Calculated properties

When the Σ41 (443)[1-10] symmetric tilt grain boundary in CsCl-type IrAl is calculated with r2SCAN + Landauer transport (remark: this method missed its lab check on pure metals' clean boundaries; may depend on the cell's size; may not be converged), the resistance–area product (RA) is 8.42 fΩ m², the mean electron reflection probability is 72.3 % and the conductance per area from the Landauer formula is 0.08587 ×10¹⁵ S/m².
When the Cu-Cu contact between fcc (111) faces with interfacial N at 7.5 at/nm² (listed from the bottom up, close-packed rows parallel, the two leads twinned) is calculated with PBEsol + Landauer transport (remark: the same calculation in r2SCAN missed its lab check on sharp joins of pure metals; an idealized interface; a lower structure may exist), the resistance–area product (RA) is 1.42 fΩ m², the mean electron reflection probability is 61.2 % and the conductance per area from the Landauer formula is 0.4324 ×10¹⁵ S/m².
We ran r2SCAN + Landauer transport on Cu substituting for Al at the asymmetric 31° grain boundary (-5 -3 4)/(-3 2 1) in θ-CuAl2 (most stable configuration found, antisite areal density 1.81 nm⁻²) (remark: this method missed its lab check on pure metals' clean boundaries) and found that its resistance–area product (RA) is 1.05 fΩ m², its mean electron reflection probability for incidence from the (5̄ 3̄ 4) grain is 50.5 %, its mean electron reflection probability for incidence from the (3̄ 2 1) grain is 49.0 % and its conductance per area from the Landauer formula is 0.4757 ×10¹⁵ S/m².
When the Σ5 (210)[001] symmetric tilt grain boundary in rock-salt ZrN is calculated with r2SCAN + Landauer transport (remark: this method missed its lab check on pure metals' clean boundaries; may not be converged), the resistance–area product (RA) is 1.49 fΩ m², the mean electron reflection probability is 62.2 % and the conductance per area from the Landauer formula is 0.4186 ×10¹⁵ S/m².